Computed values

formula  space group  system  method  remark  result
Mg6MnGa2(10-10) surface  P-62m, no. 189  t_film = 13.9 Å  MS1  not the ground state  average DOS within approximately ±0.2 eV of the Fermi level 0.516 states/eV per atom; highest spin magnetic moment among all atomic sites 3.970 μB
Ti5GeSb2(1 0 1) surface  I4/mcm, no. 140  t_film = 4.6 Å  r2SCAN meta-GGA  -  average DOS within approximately ±0.2 eV of the Fermi level 1.161 states/eV per atom
Ir5Rh4(0 1 0) surface  Immm, no. 71  t_film = 8.1 Å  GGA-PBEsol  -  average DOS within approximately ±0.2 eV of the Fermi level 1.347 states/eV per atom
Mn3Co(1 0 0) surface  I4/mmm, no. 139  t_film = 3.5 Å  HSE06 hybrid DFT  -  average DOS within approximately ±0.2 eV of the Fermi level 0.300 states/eV per atom; spin polarization P close to the Fermi level -15.14 %; highest spin magnetic moment among all atomic sites 4.132 μB
LaPd2Au  Pmma  -  GGA-PBEsol  -  average DOS within approximately ±0.2 eV of the Fermi level 0.305 states/eV per atom; Voigt–Reuss–Hill shear modulus 33.56 GPa; polycrystalline Young's modulus (Hill) 91.55 GPa; ν (Hill average) 0.364; isotropic aggregate VP 3.703 km s⁻¹; S-wave velocity of the polycrystalline material 1.712 km s⁻¹
SrInAlGe2  P3m1  -  OFR2  -  average DOS within approximately ±0.2 eV of the Fermi level 0.095 states/eV per atom
Sc4RuZnGa2(10-10) surface  R-3m, no. 166  t_film = 4.0 Å  r2SCAN meta-GGA  -  average DOS within approximately ±0.2 eV of the Fermi level 0.884 states/eV per atom
L12 PdCu3  Pm-3m  (311) surface, 4.4 Å film  GGA-PBEsol  doubtful  average DOS within approximately ±0.2 eV of the Fermi level 0.299 states/eV per atom
Mg3Ir2PdIn3  -  (10-10) film, ca. 13 Å thick, in the ordered crystal's own setting, outermost In sites occupied by Hg  GGA-PBEsol  -  average DOS within approximately ±0.2 eV of the Fermi level 0.465 states/eV per atom
CoPtNi2  I4/mmm, no. 139  -  optB86b-vdW  -  average DOS within approximately ±0.2 eV of the Fermi level 1.323 states/eV per atom; Fermi velocity averaged over the Fermi surface 2.653 10⁵ m/s; spin polarization P close to the Fermi level -66.88 %; highest spin magnetic moment among all atomic sites 1.733 μB
RuCoNi2  R-3m  (11-20) surface, 5.1 Å film  r2SCAN meta-GGA  -  average DOS within approximately ±0.2 eV of the Fermi level 1.287 states/eV per atom; spin polarization P close to the Fermi level -27.80 %; highest spin magnetic moment among all atomic sites 2.085 μB
Y3PdCu2  P4/mmm  -  HSE06 hybrid DFT  -  average DOS within approximately ±0.2 eV of the Fermi level 0.635 states/eV per atom
Sc3AgIn2(10-10) surface  P-3m1, no. 164  t_film = 12.8 Å  DFT-LDA  -  average DOS within approximately ±0.2 eV of the Fermi level 1.025 states/eV per atom
FePd2Cu  I4/mmm  -  TASK  -  average DOS within approximately ±0.2 eV of the Fermi level 0.356 states/eV per atom; Fermi velocity averaged over the Fermi surface 6.090 10⁵ m/s; spin polarization P close to the Fermi level -44.41 %; highest spin magnetic moment among all atomic sites 3.554 μB
CeCoSb2(1 0 0) surface  P4/nmm, no. 129  t_film = 4.3 Å  r2SCAN meta-GGA  doubtful  average DOS within approximately ±0.2 eV of the Fermi level 0.902 states/eV per atom
ordered BaZnSi0.5Sn0.5(11-20) surface  P-6m2, no. 187  t_film = 6.7 Å  DFT-LDA  -  average DOS within approximately ±0.2 eV of the Fermi level 0.498 states/eV per atom
Hf3Si(1 1 1) surface  Pm-3m, no. 221  t_film = 9.7 Å  r2SCAN meta-GGA  -  average DOS within approximately ±0.2 eV of the Fermi level 0.949 states/eV per atom
Hf6AgSb2  -  (10-10) film, ca. 13 Å thick, in the ordered crystal's own setting, outermost Hf sites occupied by Sc  HSEsol  -  average DOS within approximately ±0.2 eV of the Fermi level 0.558 states/eV per atom
MgYPd(10-10) surface  P-62m, no. 189  t_film = 19.2 Å  r2SCAN+D3(BJ)-ATM  -  average DOS within approximately ±0.2 eV of the Fermi level 0.788 states/eV per atom
Mg2CuAl(11-20) surface  P63/mmc, no. 194  t_film = 10.9 Å  HSE06 hybrid DFT  -  average DOS within approximately ±0.2 eV of the Fermi level 0.287 states/eV per atom
Hf4SiP(1 0 1) surface  P4/mcc, no. 124  t_film = 4.0 Å  HSE06 hybrid DFT  -  average DOS within approximately ±0.2 eV of the Fermi level 0.445 states/eV per atom
InSn3  I4/mmm  (100) surface, 7.0 Å film  HSE06 hybrid DFT  doubtful  average DOS within approximately ±0.2 eV of the Fermi level 0.574 states/eV per atom
Ta4CoSi(1 0 1) surface  P4/mcc, no. 124  t_film = 3.9 Å  GGA-PBEsol  -  average DOS within approximately ±0.2 eV of the Fermi level 1.034 states/eV per atom
Mg2La3In  P4/mmm  (110) surface, 8.3 Å film  HSE06 hybrid DFT  -  average DOS within approximately ±0.2 eV of the Fermi level 0.923 states/eV per atom